Calculated properties

compound  space group  system  theory  remark  result
the reaction H2* + Cl* → HCl* + H* on Ir(111) precovered with 5.8 I per nm²  -  1.03 nm² cell  harmonic transition-state theory on r2SCAN+rVV10//rev-vdW-DF2  the same calculation in rev-vdW-DF2 missed its lab check on clean surfaces' barriers  log10 of the backward rate constant in s⁻¹ (300 °C, per site at unit coverages) 6.3
Ta  Im-3m  P on a lattice site  RPBE  not checked against measurements  formation energy relative to that of P's most stable site 0.00 eV
ZnMe2 adsorbed on bare amorphous InGaZnO4  -  coverage 0.86 × 10¹⁴ cm⁻², molecular state  RPBE-D3//r2SCAN+rVV10  not checked against measurements; one small patch, and a learned potential made the glass; at best metastable, as a reacted form is lower in r2SCAN+rVV10  adsorption energy (negative if bound) -0.99 eV
pristine copper (111) substrate  -  surface Cu atom (bonded to 9 Cu, and to Cl of the adsorbate; level with the adsorbate-free surface's top heavy atom) beside intact adsorbed BCl2, adsorption density 1.14 nm⁻²  r2SCAN ΔSCF on r2SCAN+rVV10 geometries  its lab check passed, but had no case like this  core-level Cu 2p3/2 binding energy (from the Fermi level, calibrated to one measured line) 932.55 eV; core-level Cu 2p3/2 binding-energy shift (relative to the substrate's own line) -0.25 eV; initial-state part of the Cu 2p3/2 shift (relative to the substrate's own line) -0.39 eV; final-state (screening) part of the Cu 2p3/2 shift (relative to the substrate's own line) 0.14 eV
YRh3C  Pm-3m  r²SCAN geometry  r2SCAN + SOC + Boltzmann transport with a constant mean free path  not checked against measurements  transverse orbital magnetoresistance Δρ/ρ (averaged over three axes, with field times mean free path at 100 T nm) 0.88 %; transverse orbital magnetoresistance Δρ/ρ (averaged over three axes, with field times mean free path at 1000 T nm) 54 %; longitudinal orbital magnetoresistance Δρ/ρ (averaged over three axes, with field times mean free path at 100 T nm) 0.085 %; longitudinal orbital magnetoresistance Δρ/ρ (averaged over three axes, with field times mean free path at 1000 T nm) 1.2 %
atomic H adsorbed on Al/Ni-terminated NiAl(110) precovered with 5.3 CH3 per nm²  -  surface cell area 0.94 nm²  rev-vdW-DF2  this method missed its lab check on clean surfaces  formation energy (against H2(g)) -0.32 eV; change in adsorption energy from the clean surface (positive if weaker) -0.02 eV
hexagonal La2O3  -  oxygen divacancy, charge -3, spin 3/2, on the O site with 4 La at a mean 2.39 Å and the O site with 4 La at a mean 2.39 Å, about C2h symmetry, nucleus: La with 5 O at 2.40 to 2.90 Å, with the most spin, mean of 2 alike  PBEsol on HSE06 geometries  hardly checked against measurements for such a metal; the ground state is unsure; the orbital term is left out, and may be large; the isotropic part lacks core polarization  isotropic ¹³⁹La hyperfine coupling a 117 MHz; axial ¹³⁹La hyperfine coupling b (A∥ = a + 2b) 4.84 MHz
reaction Ru(acac)2(CO)* → Ru(acac)2* + CO* on Ru(10-15)  -  acac: acetylacetonate  harmonic transition-state theory on RPBE//rev-vdW-DF2  -  log10 of the forward rate constant in s⁻¹ (200 °C) 12.5; log10 of the forward rate constant in s⁻¹ (300 °C) 12.6; log10 of the forward rate constant in s⁻¹ (400 °C) 12.6; log10 of the backward rate constant in s⁻¹ (300 °C, per site at unit coverages) 12.4
H diffusion in bulk Rh  -  -  RPBE  the same calculation in r2SCAN missed its lab check  activation energy including any defect formation 0.37 eV
non-crystalline In-Zn oxide of metal composition In:Zn = 1:3  -  Zn atom (neighbours O at 1.95, 1.98 and 2.01 Å; H at 1.78 and 1.86 Å; nearest metal Zn at 2.94 Å; 1.78 Å from the defect) at an O vacancy holding two H (charge +1; as two H on metals; the missing O was bonded to 1 In and 3 Zn; nearest metals Zn at 1.9 Å, Zn at 2.1 Å, Zn at 2.2 Å, In at 2.4 Å and Zn at 3.0 Å)  LAK on r2SCAN geometries  a learned potential made the glass; the structure isn't a minimum in HSE06; this form is never the stable one in HSE06  net s spin on the atom (in its PAW sphere) -0.007 electrons; net p spin on the atom (in its PAW sphere) -0.008 electrons; net d spin on the atom (in its PAW sphere) 0.065 electrons
clean GaN(11-20)  -  reaction Be (adatom) + Ga (top layer) → Be (top layer) + Ga (adatom) (an adatom's exchange into the top layer), 1.14 nm² cell  transition-state theory on rev-vdW-DF2//r2SCAN+rVV10  not checked against measurements  log10 of the rate constant of crossing the barrier in s⁻¹ (700 °C) 9.7; log10 of the rate constant of crossing the barrier in s⁻¹ (900 °C) 10.2; log10 of the rate constant of crossing the barrier in s⁻¹ (1100 °C) 10.7
third intermediate in the aqueous cleavage of the Si-O bond of SiF3-OB(OH)3⁻ (a cluster model of borosilicate glass) by F⁻  -  3 further explicit waters, etchant at 1 mol/L, associative path; at this point: adduct  B3LYP-D4/C-PCM  continuum solvation is poor at so high a charge  Si-O distance (bond to the leaving group) 1.888 Å
Mo growth on Mo(110) by thermal ALD with alternating Mo(N(CH3)2)4 and (CH3)3CNH2 pulses  -  doses: 10 Pa for 2 s then 100 Pa for 10 s, with 5 s purges  a mean-field microkinetic model on r2SCAN+rVV10//rev-vdW-DF2 (worse than guessing on published processes)  this model missed its lab check; the model has no sink for the precursor's carbon, so any that stays limits growth; saturation is unsure, as dense layers rebuild the surface; no growth of Mo, with solid C favoured; that may be false, as this functional puts deposition too far uphill  net Mo growth per cycle (100 °C) 0.00 atoms/nm²; net Mo growth per cycle (300 °C) 0.00 atoms/nm²; net Mo growth per cycle (400 °C) 0.00 atoms/nm²
gaseous InH3(OMe2)  -  name: (dimethyl ether)trihydridoindium  binary-encounter-Bethe (BEB) theory on Hartree-Fock orbitals with an ωB97M-V threshold  not checked against measurements  electron-impact ionization rate coefficient (Maxwellian electrons, kT = 2 eV) 3.9e-16 m³/s; electron-impact ionization rate coefficient (Maxwellian electrons, kT = 3 eV) 2.9e-15 m³/s; electron-impact ionization rate coefficient (Maxwellian electrons, kT = 5 eV) 1.7e-14 m³/s; electron-impact ionization rate coefficient (Maxwellian electrons, kT = 10 eV) 8.6e-14 m³/s
[Fe(H3SiO4)2(H2O)4]+ in water  -  octahedral, sextet, ligand bound by 2 O, protonated at O ×6; ligand, in any protonation state: silicate  B3LYP-D4/C-PCM with 12 explicit outer waters  -  mean bond length from Fe to the ligand's O 1.897 Å; mean bond length from Fe to water 2.144 Å; number of hydrogen bonds donated to the outer waters 10; number of hydrogen bonds accepted from the outer waters 5
the gas-phase dissociative ionization e⁻ + SiHFBrI → SiHFBr⁺ + I + 2 e⁻  -  -  B2GP-PLYP-D3(BJ)//ωB97X-D3(BJ)  not checked against measurements  thermochemical threshold energy at 0 K 11.07 eV
amorphous Ta2O5 with 4.7 OH/nm²  -  reaction O-H* + Hf(NEtMe)4 → O-Hf(NEtMe)3* + HNEtMe (Hf(NEtMe)4 = tetrakis(ethylmethylamido)hafnium), 1.27 nm² supercell, gas pressure 10 Pa  transition-state theory on HSE06-D3(BJ)//r2SCAN+rVV10  r2SCAN+rVV10 missed its lab check on sticking probabilities; an upper limit; crowded by its periodic images; no saddle was found; one patch of a glass that a learned potential made; the slab has a lower form  log10 of the net rate per site in s⁻¹, ignoring competing reactions (150 °C) 4.1; log10 of the net rate per site in s⁻¹, ignoring competing reactions (250 °C) 4.1; log10 of the net rate per site in s⁻¹, ignoring competing reactions (350 °C) 4.0; log10 of the net rate per site in s⁻¹, ignoring competing reactions (450 °C) 4.0
methylated a-SiO2 representing SiOCH, with surface densities of 2.8 nm⁻² for Si-CH3 and 1.4 nm⁻² for OH  -  reaction O-H* + MoOF4 → O-MoOF3* + HF, 1.45 nm² supercell  r2SCAN+rVV10  one patch of a glass that a learned potential made; the slab may have a lower form  length of the new Mo-O bond in the product 1.85 Å
Cu replacing one Pd atom in isolated 1L pentagonal PdSe2  -  -  rev-vdW-DF2  -  most stable charge with Fermi level in mid gap 0.00 e
gas-phase reaction HfCl4 + Si(OOH)(OSiH3)3 → Hf(OOSi(OSiH3)3)Cl3 + HCl  -  second reactant: a molecular model of a hydroperoxide; surface modeled: silica  ωB97M-V//ωB97X-D3(BJ)  not checked against measurements; another of the model's groups binds in the highest saddle, which may lie too low  activation enthalpy at 298 K (from separated reactants, singlet path) -29.2 kJ/mol
amorphous Al2O3 with 7.2 OH/nm²  -  reaction Mo(CO)6 → Mo(CO)5* + CO at a full inhibitor layer of methanesulfonic acid (bound by MeSO3H + OH* → CH3SO3* + H2O; 3.6 per nm²), less one molecule per cell,, 1.11 nm² supercell  ωB97M-V//r2SCAN+rVV10  not checked against measurements; one patch of a glass that a learned potential made; the slab has a lower form  reaction energy (from the separated reactants to the adsorbed products) 0.94 eV; reaction energy (from the separated reactants to the separated products) 1.07 eV
diamond (C)  -  I on a lattice site, in the q = +1 charge state  r2SCAN + T-matrix  not checked against measurements  resonant phonon-scattering frequency 5.8 THz
isolated slab with 6 metal-atom layers built from bulk P21/c HfO2 in the (001) orientation  -  HCl adsorbed on both faces, 1 per 26 Å² on each  r2SCAN+rVV10  not checked against measurements  mean bond length of Cl bound to 1 cation (at the surface) 2.44 Å; mean Bader charge of Cl bound to 1 cation (at the surface) -0.68 e; mean bond length of O bound to 2 cations (at the surface) 1.97 Å; mean Bader charge of O bound to 2 cations (at the surface) -1.25 e; mean bond length of O bound to 3 cations (at the surface) 2.05 Å; mean Bader charge of O bound to 3 cations (at the surface) -1.28 e
substrate-free ZrO2 film 8 cation layers thick, cut parallel to the (110) plane of the tetragonal P42/nmc crystal  -  indexed with a = 3.6 Å, b = 3.6 Å, c = 5.2 Å, no adsorbates  one-shot HSE06 on r2SCAN+rVV10 orbitals and geometries  not checked against measurements; it may have no barrier to the lower form; only metastable; the k-mesh can miss a band edge  ionisation energy (mean of both faces) 8.21 eV; electron affinity (mean of both faces) 3.31 eV; theoretical band gap (counting any surface states) 4.90 eV